First-principles data

ωB97X-D3(BJ) run on gaseous RuCpH⁺, doublet, cation of: (cyclopentadienyl)hydridoruthenium finished: zero-point energy = 2.520 eV
ωB97X-D3(BJ) run on gaseous BaBr, name: barium monobromide finished: zero-point energy = 0.014 eV, harmonic wavenumber = 226 cm-1
ωB97X-D3(BJ) run on gaseous tBu-amd⁺, singlet, rearranged, cation of: the neutral radical of the N,N'-di-tert-butylacetamidinato ligand finished: zero-point energy = 8.195 eV
ωB97X-D3(BJ) run on gaseous Rh(PF3)2⁻, singlet, anion of: bis(trifluorophosphine)rhodium finished: zero-point energy = 0.535 eV